Task: estimate the r2SCAN+rVV10 result for Co/Ta(110) (single adatom) (remark: functionals disagree on its spin).
Answer: distance to the nearest Ta atom (at its lowest site) 2.45 Å, height above the clean surface's outermost atom (at its lowest site) 1.70 Å, Bader charge (at its lowest site) -0.57 e and magnitude of its Hirshfeld spin moment (at its lowest site) 1.69 μB